Computed values

InGaAlSbP4 in Pm
functional: WC
remark: doubtful: the cell and its end members may not have kept one structure
formation energy referenced to the Amm2 phases of InGaAl2P4 and InGaSb2P4: 88.51 meV/atom